Calculated properties

1. (-111) facet of monoclinic HfO2 bearing 2.3 terminal and 6.9 bridging chlorine atoms per square nanometer, reaction Mo(PhEt)2 → Mo(PhEt)* + PhEt (Mo(PhEt)2 = bis(ethylbenzene)molybdenum), 1.31 nm² supercell: r2SCAN+rVV10 (remark: includes the strain of a crowded layer; the saddle may be that of another motion) atoms-in-molecules (AIM) charge of the reacting Cl atom at the transition state -0.70 e, atoms-in-molecules (AIM) charge of the reacting Mo atom at the transition state 1.30 e